Computed values

crystal & space group & functional & remark & calculated electronic band gap [eV] & measured \\
\hline
OsK$_2$Cs$_3$O$_6$ & C2/m, no. 12 & HSE06 & - & 1.1 & - \\
rubidium iron pyrophosphate (RbFeP$_2$O$_7$) & P2$_1$/c, no. 14 & HSE06 & - & 4.0 & - \\
ZrHTeI & R3m, no. 160 & HSE06 & - & 1.8 & - \\
Sr$_2$MgZn$_2$Sn$_2$P$_4$O$_{16}$ & P1, no. 1 & HSE06 & - & 2.6 & - \\
AuSr$_2$Ge$_3$ & Fmmm, no. 69 & r2SCAN & - & 0.0 & - \\
SnAlCu$_2$La & P4/nmm, no. 129 & r2SCAN & - & 0.0 & - \\
W$_2$TiCsO$_8$ & C2/m, no. 12 & HSE06 & - & 2.1 & - \\
C7H4FeN3O2S2 & P-1 & r2SCAN+rVV10 & - & 1.9 & - \\
Na$_2$Ni(PO$_4$)F & P2$_1$/c, No. 14 & HSE06 & - & 5.6 & - \\
Pa$_2$BaO$_6$ & P$\bar{3}$m1, no. 164 & HSE06 & - & 4.9 & - \\
Li$_{12}$K$_2$Te$_7$ & P$\bar{3}$, no. 147 & HSE06 & - & 3.0 & - \\
CrSr$_5$N$_5$ & C2/m, no. 12 & HSE06 & - & 0.6 & - \\
NdNaP$_4$O$_{12}$ & P2$_1$/c, no. 14 & HSE06 & 4f levels left out & 7.7 & - \\
RbPaSnS4 & Imma & HSE06 & - & 1.4 & - \\
Ca8Ir2Pt & Cm & r2SCAN & - & 0.0 & - \\
Cs3RbAu2Bi2 & Pm & HSE06 & - & 1.4 & - \\
AcPSe & I4mm & HSE06 & - & 0.6 & - \\
Zn$_2$Ge$_2$As$_3$P & C2, no. 5 & GW (G₀W₀@r2SCAN) & - & 1.4 & - \\
Ir$_2$Ag$_2$O$_7$ & Fd$\bar{3}$m, no. 227 & HSE06 & - & 0.0 & - \\
In$_2$AsP & I$\bar{4}$2d, no. 122 & HSE06 & - & 0.9 & - \\
LaAgAsO & P4/nmm & HSE06 & - & 0.0 & - \\
Nb$_4$ZnSe$_8$ & P6$_3$/mmc, no. 194 & HSE06 & - & 0.0 & - \\
Cs5CuP2 & P63/mmc & HSE06 & - & 0.8 & - \\
P$_2$S$_7$ & P2$_1$/c, no. 14 & HSE06 & - & 3.0 & - \\
Eu4CmO(BO3)3 & Cm & r2SCAN & - & 0.1 & - \\
LaNi5H7 & P63mc & r2SCAN & - & 0.0 & - \\
TiCuNaTeSe$_2$ & P2$_1$/m, no. 11 & HSE06 & - & 0.0 & - \\
ScBr3 & C2/m & HSE06 & - & 4.0 & ScBr3 (R-3): optical gap = 3.5 eV (p to d band edge, approximate, optical absorption) \\
AgLaTe$_2$ & P2$_1$/c, no. 14 & HSE06 & - & 1.3 & - \\
Cs3RbOCl2 & Immm & HSE06 & - & 1.7 & - \\
Fe$_2$OF$_3$ & Amm2, no. 38 & HSE06 & - & 1.3 & - \\
Pt$_2$As & C2/m, no. 12 & r2SCAN & - & 0.0 & - \\